DFT results

Calculations on the reaction HfCpCl3 → Hf(C5H5)Cl2* + Cl* (HfCpCl3 = trichloro(cyclopentadienyl)hafnium) at a full inhibitor layer of acetylacetone (enol) (bound by Hacac → C5H7O2* + ½ H2; 2.7 per nm²), less one molecule per cell, on bare Cu(111) (1.48 nm² cell) with r2SCAN+rVV10 (remark: the inhibitors move aside, over an unknown barrier) yield a reacting Hf-Cl distance at the transition state of 3.02 Å, a reacting Hf-Cu distance at the transition state of 2.75 Å and a reacting Cl-Cu distance at the transition state of 2.42 Å.